Computed values

HSE06 gives tungsten phosphide (WP) (No. 187) an electronic DOS in a window of about ±0.2 eV centered on the Fermi energy of 0.311 states/eV per atom and an average electron speed at the Fermi level of 8.110 10⁵ m/s.